{"formula": "GaInSb2(11-20) surface", "sg": "P3m1", "case": "slab thickness = 4.4 Å", "xc": "AM05", "electron affinity [eV]": 3.52}
{"formula": "SiGe(10-10) surface", "sg": "P63mc", "case": "6.8 Å thick hydrogen-passivated film", "xc": "HSE06@PBE", "electron affinity [eV]": 3.22}
{"formula": "In6Se5S", "sg": "Cm", "case": "atomically thin sheet, 1 layer thick", "xc": "PBE+D3", "remark": "doubtful", "electron affinity [eV]": 4.52}
{"formula": "Hf2ZrS4Te2", "case": "neutral Hf vacancy in a sheet, 36-atom cell", "xc": "HSE06@PBE", "electron affinity [eV]": 5.78}
{"formula": "Ga8Se5S3", "case": "sheet", "xc": "HSE03", "remark": "doubtful", "electron affinity [eV]": 3.69}
{"formula": "pyrite-type palladium diselenide(010) surface", "case": "slab thickness = 6.3 Å", "xc": "DFT (r2SCAN)", "electron affinity [eV]": 5.24, "experiment": "PdSe2 (Pbca): electron affinity = 4.35 eV (nanostructure, 10.5 nm thick nanosheet)"}
{"formula": "GaAlO3(0001) surface", "sg": "R-3", "case": "slab thickness = 17.7 Å", "xc": "DFT (LDA)", "electron affinity [eV]": 3.30}
{"formula": "SnPbSTe(11-20) surface", "sg": "R3m", "case": "slab thickness = 8.6 Å", "xc": "DFT-PBEsol", "electron affinity [eV]": 3.73}
{"formula": "TlBiSSe", "sg": "C2/m", "case": "(100) surface, 15.1 Å film", "xc": "rev-vdW-DF2", "electron affinity [eV]": 3.65}
{"formula": "Be2CaAs2(11-20) surface", "sg": "P-3m1", "case": "slab thickness = 3.9 Å", "xc": "WC", "electron affinity [eV]": 2.37}
{"formula": "Ge2Sb2Se5", "sg": "Cm", "case": "(010) surface, 8.4 Å film", "xc": "DFT (LDA)", "electron affinity [eV]": 4.73}
{"formula": "Sn4S5Se3", "case": "atomically thin sheet", "xc": "hybrid DFT (HSE06)", "remark": "doubtful", "electron affinity [eV]": 4.91}
{"formula": "CsSrCl3 (cesium strontium chloride)", "sg": "Cmcm", "case": "(110) facet, slab thickness = 4.1 Å", "xc": "DFT-PBEsol", "electron affinity [eV]": 2.20}
{"formula": "ZrNCl (zirconium nitride chloride)", "case": "I atom occupying a Cl lattice site in a sheet, 1 out of 8", "xc": "PBE+D2", "remark": "doubtful", "electron affinity [eV]": 4.52}
{"formula": "ZnCdCl4", "sg": "P2/m", "case": "atomically thin sheet, 1 layer thick", "xc": "PBE0@PBE", "electron affinity [eV]": 2.99}
{"formula": "SnGeSTe(010) surface", "sg": "Cm", "case": "slab thickness = 4.2 Å", "xc": "WC", "electron affinity [eV]": 3.79}